Relaxed structures from a DFT study of CH3O adsorbed on Rh(211) precovered with 1.7 acac per nm²

They can include metastable forms and reference structures, such as a clean host or a free molecule. Learned potentials proposed many of the starting structures, and made any amorphous part.

A slab (C16H24O7Rh120), relaxed in rev-vdW-DF2 with the first 60 atoms held:
167
Lattice="13.4753 0 0 -2.6951 13.2031 0 0 0 25" pbc="T T F"
Rh 6.738 0 6
Rh -0.27 1.32 6
Rh 6.199 2.641 6
Rh -0.808 3.961 6
Rh 5.66 5.281 6
Rh -1.347 6.601 6
Rh 5.121 7.922 6
Rh -1.887 9.242 6
Rh 4.582 10.562 6
Rh -2.426 11.883 6
Rh 2.156 0.44 6.778
Rh 8.624 1.76 6.778
Rh 1.617 3.081 6.778
Rh 8.085 4.401 6.778
Rh 1.078 5.721 6.778
Rh 7.546 7.042 6.778
Rh 0.539 8.362 6.778
Rh 7.007 9.682 6.778
Rh 0 11.002 6.778
Rh 6.468 12.323 6.778
Rh 11.05 0.88 7.556
Rh 4.043 2.2 7.556
Rh 10.511 3.521 7.556
Rh 3.504 4.841 7.556
Rh 9.972 6.161 7.556
Rh 2.965 7.482 7.556
Rh 9.433 8.802 7.556
Rh 2.426 10.122 7.556
Rh 8.894 11.443 7.556
Rh 1.887 12.763 7.556
Rh 0 0 8.334
Rh 6.468 1.32 8.334
Rh -0.539 2.641 8.334
Rh 5.929 3.961 8.334
Rh -1.078 5.281 8.334
Rh 5.39 6.601 8.334
Rh -1.617 7.922 8.334
Rh 4.851 9.242 8.334
Rh -2.156 10.562 8.334
Rh 4.312 11.883 8.334
Rh 8.894 0.44 9.112
Rh 1.887 1.76 9.112
Rh 8.355 3.081 9.112
Rh 1.347 4.401 9.112
Rh 7.816 5.721 9.112
Rh 0.808 7.042 9.112
Rh 7.277 8.362 9.112
Rh 0.27 9.682 9.112
Rh 6.738 11.002 9.112
Rh -0.269 12.323 9.112
Rh 4.312 0.88 9.89
Rh 10.78 2.2 9.89
Rh 3.773 3.521 9.89
Rh 10.241 4.841 9.89
Rh 3.234 6.161 9.89
Rh 9.702 7.482 9.89
Rh 2.695 8.802 9.89
Rh 9.163 10.122 9.89
Rh 2.156 11.443 9.89
Rh 8.624 12.763 9.89
Rh 13.191 1.316 10.645
Rh 6.178 2.637 10.645
Rh 12.646 3.959 10.647
Rh 5.107 7.916 10.646
Rh 4.564 10.558 10.644
Rh 4.016 13.199 10.65
Rh 5.633 5.279 10.654
Rh 12.104 6.601 10.658
Rh 11.57 9.237 10.655
Rh 11.023 11.878 10.655
Rh 2.128 0.429 11.407
Rh 8.597 1.759 11.394
Rh 1.603 3.082 11.396
Rh 8.055 4.401 11.399
Rh 1.055 5.717 11.397
Rh 7.52 7.043 11.43
Rh 0.52 8.361 11.395
Rh 6.997 9.67 11.413
Rh -0.029 10.999 11.403
Rh 6.448 12.315 11.394
Rh 11.054 0.887 12.181
Rh 4.043 2.198 12.176
Rh 10.508 3.527 12.208
Rh 3.51 4.851 12.246
Rh 9.978 6.151 12.243
Rh 2.97 7.483 12.181
Rh 9.432 8.795 12.202
Rh 2.42 10.132 12.205
Rh 8.898 11.455 12.236
Rh 1.888 12.751 12.251
Rh 13.464 0.003 13.035
Rh 6.475 1.315 13.027
Rh -0.509 2.655 12.995
Rh 5.923 3.956 13.022
Rh -1.069 5.284 13.012
Rh 5.383 6.603 13.022
Rh -1.597 7.93 13.038
Rh 4.871 9.254 12.984
Rh -2.157 10.567 13.025
Rh 4.324 11.88 13.008
Rh 8.868 0.442 13.671
Rh 1.847 1.754 13.687
Rh 8.322 3.074 13.687
Rh 1.358 4.403 13.698
Rh 7.794 5.68 13.688
Rh 0.787 7.038 13.681
Rh 0.245 9.686 13.692
Rh 6.733 11.022 13.682
Rh -0.285 12.328 13.706
Rh 7.253 8.372 13.763
Rh 10.794 2.193 14.437
Rh 2.702 8.791 14.429
Rh 4.271 0.873 14.462
Rh 3.742 3.511 14.466
Rh 10.224 4.805 14.485
Rh 3.193 6.163 14.51
Rh 9.647 7.462 14.486
Rh 9.159 10.122 14.451
Rh 2.155 11.425 14.491
Rh 8.57 12.782 14.5
O 6.746 8.119 15.827
O 4.286 2.246 16
H 6.331 2.712 16.134
H 5.42 11.017 16.149
H 0.122 4.091 16.242
H -0.839 5.602 16.288
H 4.606 8.791 16.314
O 10.911 0.097 16.425
H 12.598 1.991 16.427
C 11.573 2.377 16.414
O 3.084 6.761 16.448
C 3.552 9.091 16.353
O 9.211 9.763 16.422
C 10.534 1.371 16.505
C 11.453 3.816 16.502
C 7.465 7.338 16.514
C 8.919 7.344 16.514
C 2.606 8.007 16.512
C 9.728 8.554 16.516
H -1.679 9.128 16.486
C 3.324 10.526 16.476
H 4.342 12.42 16.47
H 8.42 1.028 16.578
O 10.329 4.465 16.57
O 2.156 11.084 16.565
C -0.744 4.59 16.705
H 0.541 7.471 16.686
C 4.547 11.372 16.723
C 5.463 2.477 16.776
H 9.378 6.489 17.019
C 9.18 1.62 17.109
H 8.914 2.683 17.078
H 11.513 7.459 17.086
C 11.127 8.486 17.077
H 0.89 9.19 17.093
H 7.205 5.346 17.242
H 5.692 6.328 17.197
C 1.258 8.159 17.159
H 5.679 1.572 17.368
C 6.77 6.346 17.405
H 5.273 3.322 17.459
H -0.553 4.67 17.79
H 4.809 11.308 17.795
H 11.112 8.876 18.11
H 9.202 1.278 18.16
H 1.348 7.873 18.223
H 6.946 6.603 18.463

A slab (C16H24O7Rh120), relaxed in rev-vdW-DF2 with the first 60 atoms held:
167
Lattice="13.4753 0 0 -2.6951 13.2031 0 0 0 25" pbc="T T F"
Rh 6.738 0 6
Rh -0.27 1.32 6
Rh 6.199 2.641 6
Rh -0.808 3.961 6
Rh 5.66 5.281 6
Rh -1.347 6.601 6
Rh 5.121 7.922 6
Rh -1.887 9.242 6
Rh 4.582 10.562 6
Rh -2.426 11.883 6
Rh 2.156 0.44 6.778
Rh 8.624 1.76 6.778
Rh 1.617 3.081 6.778
Rh 8.085 4.401 6.778
Rh 1.078 5.721 6.778
Rh 7.546 7.042 6.778
Rh 0.539 8.362 6.778
Rh 7.007 9.682 6.778
Rh 0 11.002 6.778
Rh 6.468 12.323 6.778
Rh 11.05 0.88 7.556
Rh 4.043 2.2 7.556
Rh 10.511 3.521 7.556
Rh 3.504 4.841 7.556
Rh 9.972 6.161 7.556
Rh 2.965 7.482 7.556
Rh 9.433 8.802 7.556
Rh 2.426 10.122 7.556
Rh 8.894 11.443 7.556
Rh 1.887 12.763 7.556
Rh 0 0 8.334
Rh 6.468 1.32 8.334
Rh -0.539 2.641 8.334
Rh 5.929 3.961 8.334
Rh -1.078 5.281 8.334
Rh 5.39 6.601 8.334
Rh -1.617 7.922 8.334
Rh 4.851 9.242 8.334
Rh -2.156 10.562 8.334
Rh 4.312 11.883 8.334
Rh 8.894 0.44 9.112
Rh 1.887 1.76 9.112
Rh 8.355 3.081 9.112
Rh 1.347 4.401 9.112
Rh 7.816 5.721 9.112
Rh 0.808 7.042 9.112
Rh 7.277 8.362 9.112
Rh 0.27 9.682 9.112
Rh 6.738 11.002 9.112
Rh -0.269 12.323 9.112
Rh 4.312 0.88 9.89
Rh 10.78 2.2 9.89
Rh 3.773 3.521 9.89
Rh 10.241 4.841 9.89
Rh 3.234 6.161 9.89
Rh 9.702 7.482 9.89
Rh 2.695 8.802 9.89
Rh 9.163 10.122 9.89
Rh 2.156 11.443 9.89
Rh 8.624 12.763 9.89
Rh 13.191 1.316 10.645
Rh 6.178 2.637 10.645
Rh 12.646 3.959 10.647
Rh 5.107 7.916 10.646
Rh 4.564 10.558 10.644
Rh 5.633 5.279 10.654
Rh 12.104 6.601 10.657
Rh 11.57 9.237 10.654
Rh 11.023 11.878 10.655
Rh 4.016 13.198 10.65
Rh 2.128 0.429 11.407
Rh 8.597 1.759 11.394
Rh 1.603 3.082 11.396
Rh 8.055 4.401 11.398
Rh 1.055 5.717 11.397
Rh 7.52 7.043 11.431
Rh 0.52 8.361 11.395
Rh 6.996 9.67 11.413
Rh -0.029 10.999 11.404
Rh 6.448 12.315 11.394
Rh 11.054 0.887 12.181
Rh 4.043 2.198 12.176
Rh 10.508 3.527 12.208
Rh 3.51 4.851 12.245
Rh 9.977 6.151 12.243
Rh 2.97 7.483 12.181
Rh 9.433 8.795 12.202
Rh 2.419 10.132 12.204
Rh 8.898 11.455 12.236
Rh 1.888 12.751 12.252
Rh 13.464 0.003 13.035
Rh 6.475 1.315 13.026
Rh -0.509 2.655 12.996
Rh 5.923 3.956 13.021
Rh -1.069 5.284 13.012
Rh 5.384 6.604 13.022
Rh -1.597 7.93 13.038
Rh 4.871 9.254 12.984
Rh -2.157 10.567 13.025
Rh 4.324 11.88 13.008
Rh 8.867 0.442 13.671
Rh 1.847 1.754 13.687
Rh 8.322 3.074 13.687
Rh 1.359 4.404 13.699
Rh 7.793 5.68 13.688
Rh 0.787 7.038 13.681
Rh 0.245 9.686 13.691
Rh 6.734 11.022 13.682
Rh -0.286 12.328 13.706
Rh 7.253 8.372 13.763
Rh 10.794 2.193 14.438
Rh 2.701 8.791 14.428
Rh 4.271 0.873 14.462
Rh 3.742 3.511 14.466
Rh 10.224 4.805 14.485
Rh 3.193 6.164 14.51
Rh 9.646 7.462 14.486
Rh 9.16 10.122 14.451
Rh 2.155 11.425 14.492
Rh 8.57 12.782 14.499
O 6.747 8.121 15.828
O 4.288 2.248 16
H 6.333 2.716 16.129
H 5.403 11.043 16.158
H 0.12 4.089 16.253
H -0.841 5.599 16.288
H 4.605 8.81 16.312
O 10.909 0.096 16.425
H 12.596 1.991 16.43
C 11.57 2.376 16.415
O 3.099 6.767 16.447
C 3.549 9.101 16.351
O 9.22 9.763 16.421
C 10.532 1.369 16.504
C 11.449 3.815 16.503
C 7.465 7.349 16.524
C 8.919 7.346 16.514
C 2.611 8.01 16.512
C 9.734 8.552 16.513
H -1.671 9.119 16.477
C 3.309 10.535 16.476
H 4.312 12.436 16.477
H 8.418 1.023 16.576
O 10.325 4.463 16.57
O 2.136 11.083 16.565
C -0.749 4.589 16.709
H 0.551 7.459 16.686
C 4.525 11.39 16.729
C 5.466 2.483 16.774
H 9.375 6.49 17.021
C 9.176 1.617 17.107
H 8.91 2.68 17.075
H 11.516 7.452 17.079
C 11.134 8.48 17.07
H 0.887 9.18 17.092
H 5.688 6.375 17.247
C 1.262 8.152 17.158
H 7.185 5.37 17.273
H 5.684 1.581 17.37
C 6.769 6.378 17.436
H 5.276 3.331 17.453
H -0.564 4.674 17.796
H 4.782 11.326 17.802
H 11.124 8.871 18.103
H 9.198 1.277 18.158
H 1.354 7.867 18.222
H 6.97 6.638 18.488

A slab (C16H24O7Rh120), relaxed in rev-vdW-DF2 with the first 60 atoms held:
167
Lattice="13.4753 0 0 -2.6951 13.2031 0 0 0 25" pbc="T T F"
Rh 6.738 0 6
Rh -0.27 1.32 6
Rh 6.199 2.641 6
Rh -0.808 3.961 6
Rh 5.66 5.281 6
Rh -1.347 6.601 6
Rh 5.121 7.922 6
Rh -1.887 9.242 6
Rh 4.582 10.562 6
Rh -2.426 11.883 6
Rh 2.156 0.44 6.778
Rh 8.624 1.76 6.778
Rh 1.617 3.081 6.778
Rh 8.085 4.401 6.778
Rh 1.078 5.721 6.778
Rh 7.546 7.042 6.778
Rh 0.539 8.362 6.778
Rh 7.007 9.682 6.778
Rh 0 11.002 6.778
Rh 6.468 12.323 6.778
Rh 11.05 0.88 7.556
Rh 4.043 2.2 7.556
Rh 10.511 3.521 7.556
Rh 3.504 4.841 7.556
Rh 9.972 6.161 7.556
Rh 2.965 7.482 7.556
Rh 9.433 8.802 7.556
Rh 2.426 10.122 7.556
Rh 8.894 11.443 7.556
Rh 1.887 12.763 7.556
Rh 0 0 8.334
Rh 6.468 1.32 8.334
Rh -0.539 2.641 8.334
Rh 5.929 3.961 8.334
Rh -1.078 5.281 8.334
Rh 5.39 6.601 8.334
Rh -1.617 7.922 8.334
Rh 4.851 9.242 8.334
Rh -2.156 10.562 8.334
Rh 4.312 11.883 8.334
Rh 8.894 0.44 9.112
Rh 1.887 1.76 9.112
Rh 8.355 3.081 9.112
Rh 1.347 4.401 9.112
Rh 7.816 5.721 9.112
Rh 0.808 7.042 9.112
Rh 7.277 8.362 9.112
Rh 0.27 9.682 9.112
Rh 6.738 11.002 9.112
Rh -0.269 12.323 9.112
Rh 4.312 0.88 9.89
Rh 10.78 2.2 9.89
Rh 3.773 3.521 9.89
Rh 10.241 4.841 9.89
Rh 3.234 6.161 9.89
Rh 9.702 7.482 9.89
Rh 2.695 8.802 9.89
Rh 9.163 10.122 9.89
Rh 2.156 11.443 9.89
Rh 8.624 12.763 9.89
Rh 6.18 2.637 10.644
Rh 12.113 6.597 10.645
Rh 5.102 7.918 10.645
Rh 11.568 9.24 10.647
Rh 4.028 13.197 10.646
Rh 13.187 1.315 10.655
Rh 12.639 3.957 10.655
Rh 5.633 5.277 10.652
Rh 4.555 10.56 10.656
Rh 11.026 11.882 10.657
Rh 2.138 0.439 11.394
Rh 8.613 1.748 11.412
Rh 1.587 3.078 11.403
Rh 8.066 4.393 11.394
Rh 1.05 5.71 11.406
Rh 7.521 7.04 11.393
Rh 0.526 8.363 11.395
Rh 6.979 9.682 11.398
Rh -0.023 10.998 11.397
Rh 6.441 12.324 11.43
Rh 11.049 0.874 12.202
Rh 4.036 2.214 12.205
Rh 10.514 3.532 12.237
Rh 9.977 6.168 12.181
Rh 2.968 7.479 12.18
Rh 9.431 8.809 12.209
Rh 8.9 11.433 12.242
Rh 1.893 12.763 12.182
Rh 3.503 4.831 12.257
Rh 2.432 10.129 12.253
Rh 0.019 0.007 13.036
Rh 6.487 1.332 12.984
Rh -0.54 2.646 13.029
Rh 5.941 3.959 13.009
Rh 12.385 5.285 13.037
Rh 5.4 6.599 13.024
Rh -1.585 7.937 12.995
Rh 4.848 9.236 13.02
Rh -2.146 10.565 13.014
Rh 4.305 11.883 13.021
Rh 1.862 1.762 13.691
Rh 8.349 3.099 13.681
Rh 1.327 4.404 13.703
Rh 7.79 5.723 13.67
Rh 0.77 7.035 13.684
Rh 7.247 8.356 13.686
Rh 0.279 9.688 13.699
Rh 6.716 10.961 13.686
Rh -0.291 12.32 13.681
Rh 8.869 0.451 13.761
Rh 4.311 0.87 14.425
Rh 9.718 7.475 14.437
Rh 10.775 2.199 14.454
Rh 3.772 3.504 14.495
Rh 10.185 4.86 14.501
Rh 3.187 6.157 14.464
Rh 2.658 8.783 14.474
Rh 9.148 10.088 14.483
Rh 2.118 11.447 14.513
Rh 8.563 12.742 14.488
O 8.347 0.198 15.818
O 3.085 7.495 16.037
H 6.954 3.216 16.161
H -0.953 9.332 16.242
H 6.205 0.938 16.311
C 5.144 1.211 16.347
H -1.892 10.854 16.299
O 10.839 1.823 16.421
O 9.785 5.375 16.42
H 11.492 7.243 16.449
C 10.473 7.644 16.424
O 2.034 12.07 16.447
C 4.224 0.104 16.509
C 11.339 0.607 16.513
H -0.061 1.156 16.498
C 4.878 2.642 16.479
H 7.295 6.345 16.53
C 9.419 6.652 16.498
C 10.375 9.085 16.507
C 6.363 12.628 16.522
C 7.818 12.61 16.507
O 3.692 3.165 16.567
H 5.833 4.567 16.558
O 9.262 9.752 16.566
H 1.134 7.074 16.703
C -1.811 9.839 16.712
H -0.523 12.723 16.684
C 6.076 3.515 16.758
H 8.265 11.75 17.014
C 12.734 0.519 17.083
H 2.48 1.248 17.084
C 8.057 6.917 17.079
C 2.146 7.286 17.094
H 7.808 7.985 17.052
H 10.412 12.69 17.088
C 2.872 0.226 17.154
H 5.981 10.64 17.182
H 4.57 11.744 17.313
C 5.657 11.666 17.434
H 2.482 6.429 17.7
H 2.111 8.193 17.72
H 6.35 3.409 17.823
H -1.616 9.913 17.797
H 12.718 0.903 18.118
H 8.054 6.567 18.126
H 0.273 13.151 18.22
H 5.947 11.843 18.482

A slab (C16H24O7Rh120), relaxed in rev-vdW-DF2 with the first 60 atoms held:
167
Lattice="13.4753 0 0 -2.6951 13.2031 0 0 0 25" pbc="T T F"
Rh 6.738 0 6
Rh -0.27 1.32 6
Rh 6.199 2.641 6
Rh -0.808 3.961 6
Rh 5.66 5.281 6
Rh -1.347 6.601 6
Rh 5.121 7.922 6
Rh -1.887 9.242 6
Rh 4.582 10.562 6
Rh -2.426 11.883 6
Rh 2.156 0.44 6.778
Rh 8.624 1.76 6.778
Rh 1.617 3.081 6.778
Rh 8.085 4.401 6.778
Rh 1.078 5.721 6.778
Rh 7.546 7.042 6.778
Rh 0.539 8.362 6.778
Rh 7.007 9.682 6.778
Rh 0 11.002 6.778
Rh 6.468 12.323 6.778
Rh 11.05 0.88 7.556
Rh 4.043 2.2 7.556
Rh 10.511 3.521 7.556
Rh 3.504 4.841 7.556
Rh 9.972 6.161 7.556
Rh 2.965 7.482 7.556
Rh 9.433 8.802 7.556
Rh 2.426 10.122 7.556
Rh 8.894 11.443 7.556
Rh 1.887 12.763 7.556
Rh 0 0 8.334
Rh 6.468 1.32 8.334
Rh -0.539 2.641 8.334
Rh 5.929 3.961 8.334
Rh -1.078 5.281 8.334
Rh 5.39 6.601 8.334
Rh -1.617 7.922 8.334
Rh 4.851 9.242 8.334
Rh -2.156 10.562 8.334
Rh 4.312 11.883 8.334
Rh 8.894 0.44 9.112
Rh 1.887 1.76 9.112
Rh 8.355 3.081 9.112
Rh 1.347 4.401 9.112
Rh 7.816 5.721 9.112
Rh 0.808 7.042 9.112
Rh 7.277 8.362 9.112
Rh 0.27 9.682 9.112
Rh 6.738 11.002 9.112
Rh -0.269 12.323 9.112
Rh 4.312 0.88 9.89
Rh 10.78 2.2 9.89
Rh 3.773 3.521 9.89
Rh 10.241 4.841 9.89
Rh 3.234 6.161 9.89
Rh 9.702 7.482 9.89
Rh 2.695 8.802 9.89
Rh 9.163 10.122 9.89
Rh 2.156 11.443 9.89
Rh 8.624 12.763 9.89
Rh 6.18 2.637 10.644
Rh 12.113 6.597 10.645
Rh 5.102 7.918 10.645
Rh 11.568 9.24 10.647
Rh 4.028 13.197 10.646
Rh 13.187 1.315 10.655
Rh 12.639 3.957 10.655
Rh 5.633 5.277 10.652
Rh 4.555 10.56 10.656
Rh 11.026 11.882 10.657
Rh 2.138 0.439 11.394
Rh 8.613 1.748 11.413
Rh 1.587 3.077 11.403
Rh 8.066 4.393 11.394
Rh 1.05 5.71 11.406
Rh 7.521 7.04 11.393
Rh 0.526 8.363 11.395
Rh 6.978 9.682 11.397
Rh -0.023 10.998 11.398
Rh 6.441 12.324 11.429
Rh 11.049 0.874 12.203
Rh 4.036 2.214 12.205
Rh 10.514 3.532 12.237
Rh 9.977 6.168 12.181
Rh 2.968 7.479 12.18
Rh 9.43 8.809 12.208
Rh 8.9 11.433 12.242
Rh 1.893 12.763 12.182
Rh 3.503 4.83 12.257
Rh 2.432 10.129 12.253
Rh 0.019 0.007 13.037
Rh 6.487 1.332 12.984
Rh -0.54 2.646 13.029
Rh 5.941 3.959 13.009
Rh 12.384 5.285 13.037
Rh 5.4 6.599 13.024
Rh -1.585 7.937 12.995
Rh 4.848 9.236 13.02
Rh -2.146 10.565 13.013
Rh 4.305 11.883 13.021
Rh 1.862 1.762 13.691
Rh 8.349 3.099 13.682
Rh 1.327 4.404 13.703
Rh 7.79 5.723 13.67
Rh 0.769 7.035 13.684
Rh 7.247 8.356 13.686
Rh 0.279 9.688 13.699
Rh 6.717 10.961 13.685
Rh -0.291 12.321 13.681
Rh 8.869 0.45 13.762
Rh 4.312 0.871 14.425
Rh 9.718 7.475 14.437
Rh 10.775 2.199 14.454
Rh 3.772 3.504 14.495
Rh 10.185 4.86 14.501
Rh 3.187 6.157 14.463
Rh 2.657 8.782 14.475
Rh 9.148 10.088 14.484
Rh 2.118 11.447 14.513
Rh 8.564 12.742 14.487
O 8.349 0.195 15.819
O 3.083 7.494 16.037
H 6.953 3.214 16.163
H -0.954 9.335 16.231
H 6.204 0.936 16.314
C 5.142 1.209 16.349
H -1.893 10.856 16.3
O 10.835 1.826 16.422
O 9.785 5.375 16.42
H 11.492 7.243 16.449
C 10.473 7.645 16.424
O 2.031 12.069 16.447
C 4.222 0.103 16.509
C 11.339 0.611 16.515
H -0.063 1.166 16.496
C 4.878 2.641 16.48
H 7.295 6.347 16.532
C 9.42 6.652 16.498
C 10.376 9.085 16.506
C 6.366 12.625 16.521
C 7.821 12.613 16.509
O 3.692 3.165 16.567
H 5.833 4.565 16.56
O 9.263 9.752 16.567
H 1.132 7.071 16.701
C -1.81 9.839 16.707
H -0.527 12.725 16.681
C 6.075 3.514 16.759
H 8.271 11.754 17.015
C 12.735 0.528 17.081
H 2.479 1.248 17.084
C 8.059 6.918 17.081
C 2.144 7.28 17.093
H 7.81 7.986 17.055
H 5.958 10.628 17.125
H 10.416 12.7 17.086
C 2.869 0.226 17.153
H 4.575 11.752 17.328
C 5.663 11.65 17.421
H 2.479 6.42 17.695
H 2.11 8.184 17.724
H 6.349 3.406 17.825
H -1.609 9.908 17.792
H 12.719 0.912 18.116
H 8.056 6.567 18.128
H 0.268 13.149 18.218
H 5.982 11.784 18.467
